Calculated properties

- C at the asymmetric 52.2° grain boundary (3 -4 0)/(2 -11 10) (Σ75) in bcc Mo, lowest arrangement found, 5.37 solute atoms per nm²: DFT (r2SCAN) shortest C-Mo distance 2.04 Å, mean Bader charge of the C solute atoms -1.52 e, mean Voronoi volume of the C solute atoms 10.5 Å³